compound	system	theory	density of states within about 0.2 eV of the Fermi level [states/eV per atom]
Ca₂Mg₂Cu	film with its surfaces parallel to the (11-20) planes, ~8 Å thick, indexed on the ordered crystal's axes, outermost Ca replaced by Sr	hybrid DFT (HSE06)	0.711